Simulation summary

crystal  space group  functional  remark  energy of mixing from In3Al2PAs4 and Ga3Al2PAs4 in the Cm structure [meV/atom]
InGa2Al2PAs4  Cm, No. 8  PBEsol+D3(BJ)  doubtful: it includes the strain energy of another functional's geometry  5.621